Computed values

VF₆⁻ (aq), octahedral, S = 0 by B3LYP-D4/C-PCM with no outer waters => zero-point energy 34.4 kJ/mol, harmonic wavenumber of the symmetric stretch of the bonds to V 656 cm-1, coordination number of V 6
amorphous TiO2, one Ar atom by rev-vdW-DF2 on r2SCAN+rVV10 geometries (remark: not checked against measurements; a learned potential made the glass) => solution energy at the lowest site (from the free gas, negative if bound, median over 5 cells) 1.21 eV